DFT results

TiIr₂RhAl₄ (112̄0) surface [R3̄m, rhombohedral], d_slab = 4.3 Å | r²SCAN (remark: not the ground state) | specific surface energy 1.74 J m⁻²
Rh₃BSn (100) surface [I4/mcm, tetragonal], d_slab = 5.7 Å | HSE06 (remark: doubtful: it includes the strain energy of another functional's geometry) | specific surface energy 1.67 J m⁻²
CaIrFeGe₂ [I4̄m2, tetragonal] | SOGGA | electronic DOS in a window of about ±0.2 eV centered on the Fermi energy 0.716 states/eV per atom | spin polarization P close to the Fermi level -53.73 % | largest on-site spin moment 0.931 Bohr magnetons
Cs₂CaClI₃ (100) surface [Immm, orthorhombic], d_slab = 10.7 Å | mBEEF | electron affinity 1.44 eV